Formula & System & Theory & Remark & Transition-state destabilisation relative to the clean surface, both energies referenced to the gas (positive = less stable) [eV] \\
\hline
reaction Ru(acac)2(CO)2* + H* → Ru(acac)(CO)2* + Hacac* on Ru(10-15) precovered with 8.9 H per nm² & 1.69 nm² cell, Hacac: acetylacetone (enol), acac: acetylacetonate & optB88-vdW//rev-vdW-DF2 & the same calculation in rev-vdW-DF2 missed its lab check on clean surfaces' barriers; the clean surface was searched harder than the layer; DFT didn't follow the whole path; it binds differently on the clean surface; the clean surface's cell may differ in width; the clean surface's value is doubtful & 1.56 \\